Computed values

Compound, Symmetry, System, Method, Result
SrZnBi2, I4/mmm, "wavelength: 677, thickness: 10", r²SCAN, CIE 1976 colour parameter b* -10; chroma C* 11; flat-surface absorptance averaged over the solar spectrum 48 %; luminous transmittance in daylight (10 nm film) 28 %; spectral bandwidth of optical hyperbolicity 1.09 eV; reflectivity difference ΔR between polarisations at λ = 677 nm 12 points
zirconium disilicide, Cmcm, "wavelength: 633, thickness: 10", GGA-PBEsol, CIE 1976 colour parameter b* 1; chroma C* 1; flat-surface absorptance averaged over the solar spectrum 45 %; luminous transmittance in daylight (10 nm film) 16 %; spectral bandwidth of optical hyperbolicity 0.00 eV; reflectivity difference ΔR between polarisations at λ = 633 nm 3 points